{"formula": "wurtzite GaN", "sg": "P63mc", "case": "As on N's site next to B on Ga's site, charge 0, Cs symmetry", "xc": "RPBE at r2SCAN's lattice", "average B–N bond length over 3 bonds to the defect B [angstrom]": 1.623}